DFT results

| Compound | Case | Method | Remark | Free-surface segregation energy from its most stable form, off the lattice sites beside an empty Si site, in bulk TiSi2 (negative if bound) (solute on the TiSi2 fracture surface) [eV] |
|---|---|---|---|---|
| C substituting for Si at the coincidence interface of C54 TiSi2(001) with Si-terminated 3C-SiC(111) | one solute atom per 0.59 nm², matched at 3:7 surface cells, rotated by 10.7°, SiC strained by 1.6% and 1%, with a the shortest axis and c the longest | r2SCAN | not checked against measurements; an idealized interface, with no sites tried inside the SiC | -2.89 |